{"formula": "a-InGaZnO (In:Ga:Zn = 1:1:4)", "case": "O atom (bonded to 4 Zn; 3.15 Å from the defect) at an O vacancy holding two H (charge +2; as one H on metal and a hydroxyl; the missing O was bonded to 1 Ga and 2 Zn; nearest metals Ga at 1.8 Å, Zn at 1.9 Å, Zn at 2.9 Å, Ga at 3.3 Å and Zn at 3.4 Å)", "xc": "r2SCAN meta-GGA", "remark": "not checked against measurements; a learned potential made the glass; without the cell's charged background, about 0.2 eV higher per unit of positive charge; with the core hole its sign may differ", "O 1s XPS binding energy shift (initial-state approximation) referenced to the mean of all O sites in the defect-free film [eV]": -0.17, "initial-state O 1s core-level binding energy shift relative to the same atom in the defect-free structure [eV]": 0.16}